GGA-PBEsol run on Cs2CeCl6 (Fm-3m) (remark: doubtful) finished: orientationally averaged effective hole mass (harmonic average) = 2.173 m₀
GGA-PBEsol run on Fe7Pt3PdNi3 (P4mm) finished: S-wave velocity of the polycrystalline material = 2.943 km s⁻¹, θ_D from elastic constants = 423.2 K
MACE-MPA-0 (machine-learned potential) run on tetragonal Au4Ag4Si (#139) (remark: doubtful: it relaxed to a cell whose proportions differ from the given one's by over 8%) finished: G_VRH = 15.32 GPa, Hill-averaged Young's modulus = 43.77 GPa, elastic tensor component C11 = 115.7 GPa, elastic tensor component C12 = 87.70 GPa, elastic tensor component C13 = 100.1 GPa, elastic tensor component C33 = 107.5 GPa
GGA-PBEsol run on tetragonal RuTiTaO6 (#102), -1% (001) biaxial strain finished: calculated band gap E_g = 0.00 eV
PBEsol+DMFT run on Rh2Pt7 (Fmmm) finished: highest long-lived on-site d-electron moment in the paramagnetic (PM) phase = 0.281 μ_B, largest instantaneous d-shell magnetic moment = 1.309 μ_B, quasiparticle mass enhancement 1/Z = 1.105
HSE run on tetragonal MgLa2Li3Al4 (#115) finished: ΔE_f = -0.21 eV/atom
GGA-PBEsol run on orthorhombic Mg4La2PtAg (#38) (remark: without LO-TO splitting) finished: highest-frequency Γ mode without LO–TO splitting = 253 cm-1
PET-MAD-S 1.6+D3(BJ) (machine-learned potential) run on hexagonal krypton (#194) finished: volume = 47.0 A^3/atom
SevenNet-0 (machine-learned potential) run on tetragonal TiTaNiGe5 (#123) finished: volume = 15.9 A^3/atom
r²SCAN run on orthorhombic IrCo5Ag2 (#38), +1% strain along [001], no Poisson relaxation finished: net magnetic moment μ = 1.36 μ_B/atom
DFT-LDA run on orthorhombic IrCoNiSi6 (#44) finished: D(E) averaged from about 0.2 eV below to about 0.2 eV above E_F = 0.277 states/eV per atom
GGA-PBEsol run on cubic hafnium oxysulfide (#198), +3% [001] uniaxial strain (remark: without LO-TO splitting) finished: highest-frequency Γ mode without LO–TO splitting = 596 cm-1
HSE run on CsPbSiO3F (P-6m2) finished: calculated E_g^dir = 4.859 eV
AM05 run on tetragonal SnC9Si2 (#115), +3.6% [110] uniaxial strain finished: calculated band gap E_g = 0.00 eV
r²SCAN run on orthorhombic SrCoNiP2 (#22), ordered, space group I-4m2 finished: net magnetic moment μ = 0.31 μ_B/atom
rSCAN run on cubic YPdAu4 (#216) (remark: doubtful: it includes the strain energy of another functional's geometry) finished: ΔE_f = -0.48 eV/atom
GGA-PBEsol run on trigonal Ga2Al4P3As3 (#156) finished: G_VRH = 42.63 GPa, Hill-averaged Young's modulus = 108.2 GPa, elastic tensor component C11 = 140.3 GPa, elastic tensor component C12 = 52.37 GPa, elastic tensor component C13 = 37.81 GPa
HISS run on Zr4TaC5 (I4/m) finished: calculated band gap E_g = 0.00 eV
SOGGA run on BeCdSe2 (I-42d) finished: θ_D from elastic constants = 275.7 K
GGA-PBEsol run on Mg2AlBiO6 (R3), +1.6% biaxial strain in the (0001) plane (remark: doubtful) finished: orientationally averaged effective hole mass (harmonic average) = 2.152 m₀
PET-OMat-S (machine-learned potential) run on monoclinic CoPtNi2Si4 (#6), +1% [100] uniaxial strain finished: volume = 12.9 A^3/atom
DFT-LDA run on Ag2CoSnS4 (I-4), +1% biaxial strain in the (001) plane finished: calculated band gap E_g = 0.00 eV
SevenNet-l3i5 (machine-learned potential) run on tetragonal Mo3GeSi5 (#107) finished: ΔE_f = -0.43 eV/atom
HSE run on monoclinic MnV5B8 (#5), -1% (100) biaxial strain (remark: doubtful) finished: maximum local spin moment = 2.952 μ_B